First-principles data

- Nb14WFe (Cmmm, #65): DFT-r2SCAN sizes of spin moments (with spin-orbit coupling, Fe) 2.31 μB
- Nb4NiSi (I422, #97): DFT-r2SCAN interband ε2 (3 eV) 20, interband ε2 (5 eV) 12
- Cs2EuAt4 (I4/mmm, #139): r2SCAN+rVV10 sizes of spin moments (with spin-orbit coupling, Eu) 6.91 μB
- Tl2CeScSe4 (P2/m): r2SCAN+rVV10 volume 28 Å³/atom
- Fe2NiB (Pnma, #62): DFT-r2SCAN magnetisation 1.55 T, spin polarisation at Fermi level -36 %
- Ba2Y2O5 (P4/mmm, #123): DFT-r2SCAN electrons per atom (filled shells, Ba 5p) 5.9, band centre from the valence band top (filled shells, Ba 5p) -11.47 eV, electrons per atom (filled shells, Y 4d) 1.4, band centre from the valence band top (filled shells, Y 4d) -2.13 eV, electrons per atom (filled shells, O 2p) 5.1, band centre from the valence band top (filled shells, O 2p) -1.54 eV
- Ba2Zn3In2 (C2/m, #12): DFT-r2SCAN shear modulus 15.6 GPa, Young's modulus 40.7 GPa, Poisson ratio 0.31, density 5.59 g/cm³, hydrostatic bulk modulus 34.9 GPa, universal anisotropy index 1.3
- Sc4IrAl3 (Pmmm), 193Ir Mössbauer spectrum: DFT-r2SCAN isomer shift against Ir metal (Ir) 1.45 mm/s
- Zr2TiZnC (P4/mmm, #123): DFT-r2SCAN mean interband ε2 from 800 to 2500 nm 21
- Cs2KFe(CN)6 (P21/c, #14): DFT-r2SCAN other spins edge below the valence band top 0.60 eV, other spins edge above the conduction band bottom 3.18 eV
- Ni2RuPd (P4/mmm, #123): DFT-r2SCAN reflectance (450 nm) 74 %, reflectance (550 nm) 76 %, reflectance (633 nm) 77 %, reflectance (650 nm) 78 %
- Ni2IrTe6 (C2/m, #12): r2SCAN+rVV10 formation energy -0.3 eV/atom